Calculated properties

We ran transition-state theory on optB88-vdW//r²SCAN+rVV10 on the reaction [C6H4N3]* + Ru(tmm)(CO)3 → [C6H4N3]Ru(tmm)(CO)2* + CO (Ru(tmm)(CO)3 = tricarbonyl(trimethylenemethane)ruthenium) at a full inhibitor layer of benzotriazole (bound by benzotriazole + OH* → C6H4N3* + H2O; 2.1 per nm²), less one molecule per cell, on a-SiO₂ (4.1 OH/nm²) (1.45 nm² cell, gas at 10 Pa) (remark: not checked against measurements; a lower path may exist; an unconfirmed saddle; one patch of a glass that a learned potential made; the reference layer relaxed to a lower form; the slab has a lower form; with estimated vibrations) and found that its log10 k_fwd (k_fwd in s⁻¹, adsorbed reactant) at 250 °C is -6.6.
We ran ωB97M-V//ωB97X-D3(BJ) on the gas-phase dissociative electron attachment e⁻ + TaCl5(PMe3) → TaCl4(PMe3)⁻ + Cl (remark: not checked against measurements) and found that its thermodynamic energy threshold E_thr at 0 K is 1.79 eV.
When P42/nmc-phase Hf₀.₅Zr₀.₅O₂ whose cation sites are 9.38% Ni and whose O sites are 4.69% vacant, the vacancies compensating the dopant (stress-free, one quasi-random Zr15Hf14Ni3O61 cell) is calculated with DFT-r2SCAN (remark: not checked against measurements; the tetragonal cell is distorted, and is tetragonal only on average; the atoms moved further after the cell was relaxed, which leaves some stress), the ⟨ε∞⟩ is 4.86.
We ran r²SCAN-D4//ωB97X-D3(BJ) on the gas-phase dissociative ionization e⁻ + AcOH → OAc⁺ (rearranged) + H + 2 e⁻ (parent molecule: acetic acid) and found that its thermodynamic energy threshold E_thr at 0 K is 12.26 eV.
When H interstitial defect in a low-density amorphous InGaZnO₄ network (4.75 g cm⁻³) (168-atom sample no. 4) is calculated with DD-PBE0 + transition-state theory with r²SCAN prefactors (remark: a learned potential made the glass; the activation energy is too high, to judge by measurements), the Arrhenius Ea of defect diffusivity D, charge +1, 100–400 °C is 1.45 eV and the base-10 logarithm of the diffusivity prefactor D0 in cm²/s in the +1 charge state, 100–400 °C is -1.4.
We ran ωB97M-V//PBE0-D3(BJ) on the gas-phase reaction GeCl(NH2)3 → Ge(NH2)3 + Cl and found that its reaction enthalpy for bond cleavage at 298 K is 414.9 kJ/mol, its reaction free energy at 298 K and 1 bar is 376 kJ/mol, its reaction free energy at 500 K and 1 bar is 348 kJ/mol and its reaction free energy at 700 K and 1 bar is 320 kJ/mol.
When rutile-type TiO₂ ((111) film at +3% biaxial strain, space group Cc) is calculated with DFT-PBEsol (remark: not checked against measurements), the lowest zone-center optical phonon frequency of the 24-atom cell without LO-TO splitting is 50 cm⁻¹ and the highest Γ-point optical phonon frequency (24-atom cell, without LO-TO splitting) is 770 cm⁻¹.
We ran DFT-r2SCAN on Ta at the Σ9 (221)[1-10] symmetric tilt grain boundary in bcc Mo (one solute atom per 0.89 nm²) (remark: only its sign was checked against measurements) and found that its ΔW_sep per solute atom (Rice-Wang), as-cleaved solute site, negative for embrittlement is 0.40 eV and its segregation-induced change in ideal work of fracture per unit area, solute staying at its as-cleaved site is 0.07 J m-2.
We ran PBEsol ΔSCF on r²SCAN+rVV10 geometries on a Cl atom (bonded to Ta, and to Al of the surface; Cl-Ta 2.62 Å, Cl-surface Al 2.19 Å) of intact adsorbed TaCl5 on amorphous Al2O3 with 7.2 F per nm² (coverage 0.90 per nm²) (remark: its lab check passed, but had no case like this; one small patch, and a learned potential made the glass; the surface is metastable, as it has a lower form; a bond of the surface opens) and found that its BE(Cl 2p3/2) relative to E_vac of the surface prior to adsorption (single-line experimental calibration) is 205.97 eV.
When an isolated system of one neutral tungsten atom and one neutral lead atom (lowest electronic state found, relative to the separate atoms) is calculated with scalar-relativistic PBE0 (remark: not checked against measurements), the interatomic potential energy U(r) at r = 0.45 Å is 7967.0 eV, the interatomic potential energy U(r) at r = 0.5 Å is 5536.7 eV, the interatomic potential energy U(r) at r = 0.6 Å is 2855.5 eV, the interatomic potential energy U(r) at r = 0.7 Å is 1590.0 eV, the interatomic potential energy U(r) at r = 0.8 Å is 925.8 eV and the interatomic potential energy U(r) at r = 0.9 Å is 559.0 eV.
When Al at the coincidence interface of Ir(111) with β-Si3N4(0001) (one solute atom per 1.60 nm², matched at 25:3 surface cells, rotated by 30°, Si3N4 strained by 3.2% and 3.2%) is calculated with RPBE (remark: the same calculation in r2SCAN missed its lab check; an idealized interface, with no sites tried inside the Si3N4; includes a transfer of charge that parted faces wouldn't have), the Rice-Wang ΔW_sep per solute, solute retained on the cleaved Si₃N₄ surface (< 0 embrittling) is 2.26 eV.
When the reaction N-H* + Ru(dmpd)2 → N-Ru(dmpd)* + Hdmpd (Ru(dmpd)2 = bis(2,4-dimethylpentadienyl)ruthenium) on NH₂/NH₃-terminated AlN(0001), with NH₂ on 3/4 and NH₃ on 1/4 of the topmost Al atoms (1.00 nm² cell, gas at 10 Pa) is calculated with transition-state theory on HSE06-D3(BJ)//r²SCAN+rVV10 (remark: r2SCAN+rVV10 missed its lab check on sticking probabilities; a lower path may exist; an upper limit; the polar slab has an unscreened field), the log10(r_net / s⁻¹) per site at 150 °C, competing reactions neglected is -27.9, the log10(r_net / s⁻¹) per site at 250 °C, competing reactions neglected is -22.7, the log10(r_net / s⁻¹) per site at 350 °C, competing reactions neglected is -19.2 and the log10(r_net / s⁻¹) per site at 450 °C, competing reactions neglected is -16.6.